Calculated properties

G₀W₀@r2SCAN predicts that Pb3Zr2TiO12 (Pc) has a calculated band gap by G0W0 of 1.63 eV.
G₀W₀@r2SCAN predicts that yttrium aluminum oxide (Y3AlO6) (No. 14) has a calculated band gap by G0W0 of 7.32 eV.